Calculated properties

| compound | case | theory | remark | desorption energy of the etch product [eV] |
|---|---|---|---|---|
| (111) surface of BaF₂ | reaction Ba(CO)* + 2 F* → Ba vacancy + BaF2(CO)(g) at a top Ba atom (originally bonded to 7 F), surface unit cell of 1.48 nm² | ωB97M-V//r²SCAN+rVV10 | not checked against measurements | 6.14 |
| bixbyite-structure In₂O₃(111) fluorinated to 3.4 F per nm² | reaction In(CH3COO)3* → In vacancy + In(CH3COO)3(g) at a top In atom (originally bonded to 3 O and 3 F), surface unit cell of 1.78 nm² | HSE06-D3(BJ)//r²SCAN+rVV10 | not checked against measurements; a state may be metastable | 5.33 |
| (101̄0) surface of LaCl₃ | reaction La(OiPr)* + 2 Cl* → La vacancy + LaCl2(OiPr)(g) at a top La atom (originally bonded to 8 Cl), surface unit cell of 1.96 nm² | rev-vdW-DF2//r²SCAN+rVV10 | not checked against measurements | 4.51 |
| F-terminated α-Al₂O₃(0001) (10.2 F/nm²) | reaction Al(CH3CN)2* + 3 F* → Al vacancy + AlF3(CH3CN)2(g) at a top Al atom (originally bonded to 3 F and 3 O), after surface restructuring, in a cell of 1.37 nm² | rev-vdW-DF2//r²SCAN+rVV10 | not checked against measurements; a state may be metastable; the surface has many rebuilt forms, and lower ones may exist | 5.14 |